DFT results

crystal	space group	system	method	remark	result
Ti2Ir3Pt3	Pmmm	-	HSE12	-	density of states within about 0.4 eV of the Fermi level 0.321 states/eV per atom
Y3PTe2	-	thin (10-10)-oriented layer, around 11 Å in thickness, indices relative to the ordered structure's axes, outermost Te exchanged for Se	HSE06	-	density of states within about 0.2 eV of the Fermi level 0.437 states/eV per atom
Hf2Zr2MoC5	R3m, rhombohedral	neutral Hf vacancy defect (site 1 of 2), 30-atom supercell, referenced to the pure elements	PBEsol	-	formation energy 9.6 eV
coesite (SiO2)	C2/c, monoclinic	Si-site Li (site 1 of 2), 1 of 8 replaced	WC	doubtful: it includes the strain energy of another functional's geometry	substitution energy 9.7 eV
marcasite FeS2	-	(100) surface, 8.8 Å thick film	optB88-vdW	doubtful: it includes the strain energy of another functional's geometry	surface energy 2.1 J/m2
VW2	I4/mmm, tetragonal	vanadium-site Ti, 1 of 9 replaced	LDA	-	density of states within about 0.4 eV of the Fermi level 0.600 states/eV per atom
Zr3W3Al2C4	P3m1, trigonal	-	r2SCAN	-	lattice constant a 3.147 Å; lattice constant c 19.18 Å
Ga6AlP3As4	Cm, monoclinic	neutral As vacancy defect (site 1 of 4), supercell size: 42 atoms	DD-PBE0	doubtful: the step to a band edge, which was taken from another method's bands, may not hold here	calculated gap between filled and empty levels 0.000 eV